With transition-state theory with Eckart tunneling on ωB97M-V//ωB97X-D3(BJ), we obtain for the gas-phase protolysis RuCp2 + CH3C(O)OH → Ru(CH3C(O)O)Cp + CpH (remark: this method missed its lab check on rates) a log10 of the fraction of collisions leading to reaction at 100 °C (high-pressure limit) of -32.9, a log10 of the fraction of collisions leading to reaction at 200 °C (high-pressure limit) of -26.9, a log10 of the fraction of collisions leading to reaction at 300 °C (high-pressure limit) of -23.0 and a log10 of the fraction of collisions leading to reaction at 400 °C (high-pressure limit) of -20.3.
Calculations on the gas-phase reaction TiI₄ + HBr → TiBrI₃ + HI with transition-state theory with Eckart tunneling on ωB97M-V//ωB97X-D3(BJ) (remark: this method missed its lab check on rates) yield a log10 of the fraction of collisions leading to reaction at 100 °C (high-pressure limit) of -11.2, a log10 of the fraction of collisions leading to reaction at 200 °C (high-pressure limit) of -9.4, a log10 of the fraction of collisions leading to reaction at 300 °C (high-pressure limit) of -8.2 and a log10 of the fraction of collisions leading to reaction at 400 °C (high-pressure limit) of -7.3.
Calculations on the gas-phase silylation Cu(hfac)(cod) + SiH4 → Cu(SiH3)(cod) + Hhfac (Hhfac: hexafluoroacetylacetone (enol), cod: 1,5-cyclooctadiene, hfac: hexafluoroacetylacetonate) with transition-state theory with Eckart tunneling on ωB97M-V//ωB97X-D3(BJ) (remark: not checked against measurements) yield a log10 of the fraction of collisions leading to reaction at 100 °C (high-pressure limit) of -21.4, a log10 of the fraction of collisions leading to reaction at 200 °C (high-pressure limit) of -17.8, a log10 of the fraction of collisions leading to reaction at 300 °C (high-pressure limit) of -15.3 and a log10 of the fraction of collisions leading to reaction at 400 °C (high-pressure limit) of -13.6.
Calculations on the gas-phase abstraction Rh(EtCp)(cod) + OH → Rh(cyclo[C(CH2CH2)CHCHCHCH])(cod) + H2O (cod: 1,5-cyclooctadiene) with transition-state theory with Eckart tunneling on ωB97M-V//ωB97X-D3(BJ) (remark: not checked against measurements) yield a log10 of the fraction of collisions leading to reaction at 100 °C (high-pressure limit) of -3.8, a log10 of the fraction of collisions leading to reaction at 200 °C (high-pressure limit) of -3.7, a log10 of the fraction of collisions leading to reaction at 300 °C (high-pressure limit) of -3.7 and a log10 of the fraction of collisions leading to reaction at 400 °C (high-pressure limit) of -3.6.
Calculations on the gas-phase ligand exchange Ir(hfac)(CO)2 + SiH2Cl2 → IrCl(CO)2 + SiH2ClOC(CF3)(CHC(CF3)(O)) (hfac: hexafluoroacetylacetonate) with transition-state theory with Eckart tunneling on ωB97M-V//ωB97X-D3(BJ) (remark: not checked against measurements) yield a log10 of the fraction of collisions leading to reaction at 100 °C (high-pressure limit) of -19.0, a log10 of the fraction of collisions leading to reaction at 200 °C (high-pressure limit) of -16.3, a log10 of the fraction of collisions leading to reaction at 300 °C (high-pressure limit) of -14.5 and a log10 of the fraction of collisions leading to reaction at 400 °C (high-pressure limit) of -13.3.
Calculations on the gas-phase reaction WF₃I₃ + HI → WF₂I₄ + HF with transition-state theory with Eckart tunneling on ωB97M-V//ωB97X-D3(BJ) (remark: this method missed its lab check on rates) yield a log10 of the fraction of collisions leading to reaction at 100 °C (high-pressure limit) of -16.1, a log10 of the fraction of collisions leading to reaction at 200 °C (high-pressure limit) of -13.8, a log10 of the fraction of collisions leading to reaction at 300 °C (high-pressure limit) of -12.2 and a log10 of the fraction of collisions leading to reaction at 400 °C (high-pressure limit) of -11.1.
With transition-state theory with Eckart tunneling on ωB97M-V//ωB97X-D3(BJ), we obtain for the gas-phase addition Rh(Me-amd)(CO)₂ + Si₂H₆ = Rh(Me-amd)(SiH₃)₂(CO)₂ (Me-amd: N,N'-dimethylacetamidinate) (remark: this method missed its lab check on rates; may be far slower at low pressure) a log10 of the fraction of collisions leading to reaction at 100 °C (high-pressure limit) of -11.8, a log10 of the fraction of collisions leading to reaction at 200 °C (high-pressure limit) of -10.5, a log10 of the fraction of collisions leading to reaction at 300 °C (high-pressure limit) of -9.7 and a log10 of the fraction of collisions leading to reaction at 400 °C (high-pressure limit) of -9.0.
With transition-state theory with Eckart tunneling on ωB97M-V//ωB97X-D3(BJ), we obtain for the gas-phase metathesis SiH(CH₃)₂(N(CH₃)₂) + Al(CH₃)₃ → Si(CH₃)₃(N(CH₃)₂) + AlH(CH₃)₂ (remark: not checked against measurements) a log10 of the fraction of collisions leading to reaction at 100 °C (high-pressure limit) of -17.9, a log10 of the fraction of collisions leading to reaction at 200 °C (high-pressure limit) of -15.8, a log10 of the fraction of collisions leading to reaction at 300 °C (high-pressure limit) of -14.4 and a log10 of the fraction of collisions leading to reaction at 400 °C (high-pressure limit) of -13.4.
With transition-state theory with Eckart tunneling on ωB97M-V//ωB97X-D3(BJ), we obtain for the gas-phase protolysis Rh(C2H4)2(acac) + N2H4 → Rh(NH2NH)(C2H4)2 + Hacac (Hacac: acetylacetone (enol), acac: acetylacetonate) (remark: this method missed its lab check on rates; a lower saddle may exist; another path may be far faster) a log10 of the fraction of collisions leading to reaction at 100 °C (high-pressure limit) of -17.8, a log10 of the fraction of collisions leading to reaction at 200 °C (high-pressure limit) of -15.1, a log10 of the fraction of collisions leading to reaction at 300 °C (high-pressure limit) of -13.3 and a log10 of the fraction of collisions leading to reaction at 400 °C (high-pressure limit) of -12.1.
Calculations on the gas-phase ligand exchange SiH3N(CH3)2 + Ga(CH3)3 → SiH2(CH3)(N(CH3)2) + GaH(CH3)2 with transition-state theory with Eckart tunneling on ωB97M-V//ωB97X-D3(BJ) (remark: not checked against measurements) yield a log10 of the fraction of collisions leading to reaction at 100 °C (high-pressure limit) of -17.9, a log10 of the fraction of collisions leading to reaction at 200 °C (high-pressure limit) of -15.5, a log10 of the fraction of collisions leading to reaction at 300 °C (high-pressure limit) of -13.9 and a log10 of the fraction of collisions leading to reaction at 400 °C (high-pressure limit) of -12.8.
Calculations on the gas-phase reaction of Pt(CH₂CHCH₂)₂ with GeH₄ giving the oxidative-addition product PtH(CH₂CHCH₂)₂(GeH₃) with transition-state theory with Eckart tunneling on ωB97M-V//ωB97X-D3(BJ) (remark: this method missed its lab check on rates; may be far slower at low pressure) yield a log10 of the fraction of collisions leading to reaction at 100 °C (high-pressure limit) of -8.5, a log10 of the fraction of collisions leading to reaction at 200 °C (high-pressure limit) of -7.5, a log10 of the fraction of collisions leading to reaction at 300 °C (high-pressure limit) of -6.8 and a log10 of the fraction of collisions leading to reaction at 400 °C (high-pressure limit) of -6.3.
With transition-state theory with Eckart tunneling on ωB97M-V//ωB97X-D3(BJ), we obtain for the gas-phase protolysis Rh(MeCp)(chd) + PH₃ → Rh(PH₂)(chd) + MeCpH (MeCpH: 1-methylcyclopentadiene, chd: 1,3-cyclohexadiene) (remark: this method missed its lab check on rates) a log10 of the fraction of collisions leading to reaction at 100 °C (high-pressure limit) of -23.5, a log10 of the fraction of collisions leading to reaction at 200 °C (high-pressure limit) of -19.4, a log10 of the fraction of collisions leading to reaction at 300 °C (high-pressure limit) of -16.8 and a log10 of the fraction of collisions leading to reaction at 400 °C (high-pressure limit) of -14.9.
Calculations on the gas-phase reaction Ti(CH₃O)F₃ + CH₃OH → Ti(CH₃O)₂F₂ + HF with transition-state theory with Eckart tunneling on ωB97M-V//ωB97X-D3(BJ) (remark: this method missed its lab check on rates) yield a log10 of the fraction of collisions leading to reaction at 100 °C (high-pressure limit) of -8.0, a log10 of the fraction of collisions leading to reaction at 200 °C (high-pressure limit) of -7.4, a log10 of the fraction of collisions leading to reaction at 300 °C (high-pressure limit) of -7.0 and a log10 of the fraction of collisions leading to reaction at 400 °C (high-pressure limit) of -6.7.
With transition-state theory with Eckart tunneling on ωB97M-V//ωB97X-D3(BJ), we obtain for the gas-phase oxidative addition NiCl2 + SiHCl3 → NiH(SiCl3)Cl2 (remark: this method missed its lab check on rates; in ωB97M-V at 300 °C it's limited by the product's own Gibbs energy, so only an upper bound; a species has a lower, rearranged form; a species has a lower isomer; part of the path wasn't followed, so the barrier may be higher; needs a change of spin, so may be far slower; a far lower saddle may exist; may be far slower at low pressure; a species is a high-lying quintet, not what would really form) a triplet-channel log_10(reaction probability per collision) at 100 °C and p → ∞ of -51.5, a triplet-channel log_10(reaction probability per collision) at 200 °C and p → ∞ of -41.1, a triplet-channel log_10(reaction probability per collision) at 300 °C and p → ∞ of -34.4 and a triplet-channel log_10(reaction probability per collision) at 400 °C and p → ∞ of -29.6.
Calculations on the gas-phase protolysis TiBr4 + CH3CH2OH → Ti(CH3CH2O)Br3 + HBr with transition-state theory with Eckart tunneling on ωB97M-V//ωB97X-D3(BJ) (remark: this method missed its lab check on rates) yield a log10 of the fraction of collisions leading to reaction at 100 °C (high-pressure limit) of -7.1, a log10 of the fraction of collisions leading to reaction at 200 °C (high-pressure limit) of -6.7, a log10 of the fraction of collisions leading to reaction at 300 °C (high-pressure limit) of -6.4 and a log10 of the fraction of collisions leading to reaction at 400 °C (high-pressure limit) of -6.1.
Calculations on the gas-phase reaction BCl(OCH₃)₂ + CH₃OH → B(OCH₃)₃ + HCl with transition-state theory with Eckart tunneling on ωB97M-V//ωB97X-D3(BJ) (remark: this method missed its lab check on rates) yield a log10 of the fraction of collisions leading to reaction at 100 °C (high-pressure limit) of -9.0, a log10 of the fraction of collisions leading to reaction at 200 °C (high-pressure limit) of -8.4, a log10 of the fraction of collisions leading to reaction at 300 °C (high-pressure limit) of -7.9 and a log10 of the fraction of collisions leading to reaction at 400 °C (high-pressure limit) of -7.5.